| crystal | space group | functional | G [GPa] | tensile modulus [GPa] | experimental value |
|---|---|---|---|---|---|
| orthorhombic SnO2 | No. 62 | DFT-r2SCAN | 53 | 129 | SnO2 (P42/mnm): shear modulus = 101.7 GPa, Young's modulus = 263 GPa (298 K) |
| rhombohedral CuVMo3S8 | No. 160 | DFT-r2SCAN | 38 | 100 | - |